Simulation summary

| compound | space group | method | result |
|---|---|---|---|
| layered LiO2Rh | - | DFT (r2SCAN) | distance between the nearest rhodium and oxygen atoms 2.06 angstrom; distance between the nearest lithium and oxygen atoms 2.16 angstrom |
| AsCdGePSn | P1, triclinic | DFT (r2SCAN) | distance between the nearest germanium and phosphorus atoms 2.44 angstrom; distance between the nearest germanium and arsenic atoms 2.48 angstrom; distance between the nearest tin and phosphorus atoms 2.58 angstrom; distance between the nearest cadmium and phosphorus atoms 2.60 angstrom |
| NiP2O6 | C2/c | r²SCAN+U | distance between the nearest phosphorus and oxygen atoms 1.46 angstrom; distance between the nearest nickel and oxygen atoms 2.00 angstrom |
| actinium oxide Ac2O3 | P-3m1, trigonal | DFT (r2SCAN) | distance between the nearest actinium and oxygen atoms 2.46 angstrom |
| H2O5Sr3V2 | Immm, orthorhombic | DFT (r2SCAN) | distance between the nearest vanadium and hydrogen atoms 1.83 angstrom; distance between the nearest vanadium and oxygen atoms 1.95 angstrom; distance between the nearest strontium and oxygen atoms 2.49 angstrom |
| TaPd | P4/nmm | DFT (r2SCAN) | distance between the nearest tantalum and palladium atoms 2.69 angstrom |
| Ca2Ru2O7 | Ima2 | DFT (r2SCAN) | distance between the nearest ruthenium and oxygen atoms 1.89 angstrom; distance between the nearest calcium and oxygen atoms 2.22 angstrom |
| praseodymium iridium oxide Pr3IrO7 | Cmcm, orthorhombic | DFT (r2SCAN) | distance between the nearest iridium and oxygen atoms 1.97 angstrom; distance between the nearest praseodymium and oxygen atoms 2.31 angstrom |
| O5STe | P-1, triclinic | r²SCAN+rVV10 | distance between the nearest sulfur and oxygen atoms 1.43 angstrom; distance between the nearest tellurium and oxygen atoms 1.86 angstrom |
| magnesium vanadium oxide Mg2V2O7 | C2/m, monoclinic | DFT (r2SCAN) | distance between the nearest vanadium and oxygen atoms 1.69 angstrom; distance between the nearest magnesium and oxygen atoms 2.05 angstrom |
| MgS14Si2Y6 | P3, trigonal | DFT (r2SCAN) | distance between the nearest silicon and sulfur atoms 2.09 angstrom; distance between the nearest magnesium and sulfur atoms 2.55 angstrom; distance between the nearest yttrium and sulfur atoms 2.74 angstrom |
| CuK2O12P4 | Cc, monoclinic | DFT (r2SCAN) | distance between the nearest phosphorus and oxygen atoms 1.47 angstrom; distance between the nearest copper and oxygen atoms 1.94 angstrom; distance between the nearest potassium and oxygen atoms 2.64 angstrom |
| Nb2O11Te3 | P2_12_12, orthorhombic | DFT (r2SCAN) | distance between the nearest niobium and oxygen atoms 1.80 angstrom; distance between the nearest tellurium and oxygen atoms 1.87 angstrom |
| lizardite-1T (H4Mg3O9Si2) | - | r²SCAN+rVV10 | distance between the nearest hydrogen and oxygen atoms 0.96 angstrom; distance between the nearest silicon and oxygen atoms 1.59 angstrom; distance between the nearest magnesium and oxygen atoms 2.01 angstrom |
| ordered Mg0.5Hg0.5Se | Pmn2_1, orthorhombic | r²SCAN+rVV10 | distance between the nearest magnesium and selenium atoms 2.56 angstrom; distance between the nearest mercury and selenium atoms 2.66 angstrom |
| Ba2Cu2Nd2O11Ti2 | P4/mmm, tetragonal | DFT (r2SCAN) | distance between the nearest titanium and oxygen atoms 1.84 angstrom; distance between the nearest copper and oxygen atoms 1.96 angstrom; distance between the nearest neodymium and oxygen atoms 2.48 angstrom; distance between the nearest barium and oxygen atoms 2.79 angstrom |
| ordered In0.5Ga0.5F3 | R-3, rhombohedral | DFT (r2SCAN) | distance between the nearest gallium and fluorine atoms 1.89 angstrom; distance between the nearest indium and fluorine atoms 2.08 angstrom |
| platinum tin telluride PtSnTe | Pca2_1, orthorhombic | DFT (r2SCAN) | distance between the nearest platinum and tin atoms 2.68 angstrom; distance between the nearest platinum and tellurium atoms 2.73 angstrom |
| AgSCN | C2/c | DFT (r2SCAN) | distance between the nearest carbon and nitrogen atoms 1.17 angstrom; distance between the nearest carbon and sulfur atoms 1.64 angstrom; distance between the nearest silver and nitrogen atoms 2.14 angstrom |
| CsYbS2 | R-3m | r²SCAN+rVV10 | distance between the nearest ytterbium and sulfur atoms 2.73 angstrom; distance between the nearest cesium and sulfur atoms 3.45 angstrom |
| F12NiSb2 | P-1, triclinic | r²SCAN+U+rVV10 | distance between the nearest antimony and fluorine atoms 1.85 angstrom; distance between the nearest nickel and fluorine atoms 2.00 angstrom |
| Mg2Ga2Se3S2 | P-3m1 | r²SCAN+rVV10 | distance between the nearest gallium and sulfur atoms 2.19 angstrom; distance between the nearest gallium and selenium atoms 2.47 angstrom; distance between the nearest magnesium and sulfur atoms 2.55 angstrom; distance between the nearest magnesium and selenium atoms 2.73 angstrom |
| Ba6N2Te3 | R-3c, rhombohedral | r²SCAN+rVV10 | distance between the nearest barium and nitrogen atoms 2.71 angstrom; distance between the nearest barium and tellurium atoms 3.58 angstrom |
| Sc2O2Se | P63/mmc | DFT (r2SCAN) | distance between the nearest scandium and oxygen atoms 2.13 angstrom; distance between the nearest scandium and selenium atoms 2.81 angstrom |